Simulation summary

In₂SbAs (#122) was studied in PBEsol (remark: without LO-TO splitting), where its maximum zone-center phonon frequency (no LO-TO splitting) equals 211 1/cm.